DFT results

[r²SCAN] N_O defect in a-In-Ga-O (In/Ga = 2/1), -1 charge state, nitride N coordinated by one Ga (1.90 Å) and three In (2.19, 2.20, 2.22 Å) (remark: a learned potential made the glass): maximum harmonic wavenumber ν̃_max of the defect atoms, host held fixed = 682 cm^-1, atoms-in-molecules (AIM) charge on that nitrogen atom = -1.59 e